Calculated properties

When an isolated slab with 6 metal-atom layers built from bulk P21/c HfO2 in the (-111) orientation (with 2 H2O taken up on each face, doped with 2 Al for Hf and 1 O vacancy per 44 Å² cell, dopants in the second cation layer) is calculated with r²SCAN on r²SCAN+rVV10 geometries (remark: the same calculation in r2SCAN+rVV10 missed its lab check), the segregation energy from the film's middle (negative if favorable) is -0.344 eV per Al.

When Mo interstitial in a-Zn2SiO4 (charge 0, mean over cells) is calculated with r2SCAN (remark: a learned potential made the glass; charge or spin leaves the guest in some cells), the Bader charge of Mo (at the start of migration) is 1.67 e, the net spin moment (at the start of migration) is 4 μB, the distance from Mo to its nearest atom (at the start of migration) is 2.06 Å and the strain energy of the glass (at the start of migration) is 7.23 eV.

When atomic N adsorbed on bare tetragonal SrTiO3(001), SrO-ended (coverage 0.83 per nm²) is calculated with r²SCAN+rVV10 (remark: the real surface's reconstruction is left out; a bond of the surface opens), the net Bader charge on the adsorbate is -0.68 e, the vacuum level shift on adsorption is 0.42 eV and the magnitude of the adsorbate's Hirshfeld spin moment is 0.54 μB.

We ran transition-state theory on HSE06-D3(BJ)//r²SCAN+rVV10 on the reaction Bi (adatom) + Si (top layer) → Bi (top layer) + Si (adatom) (an adatom's exchange into the top layer) on clean Si(001)-2×1, strained by −3.0% in its plane (2.22 nm² cell) (remark: not checked against measurements) and found that its log10 of the rate constant of crossing the barrier in s⁻¹ (400 °C) is 5.0, its log10 of the rate constant of crossing the barrier in s⁻¹ (600 °C) is 6.9, its log10 of the rate constant of crossing the barrier in s⁻¹ (800 °C) is 8.1 and its log10 of the rate constant of crossing the barrier in s⁻¹ (1000 °C) is 8.9.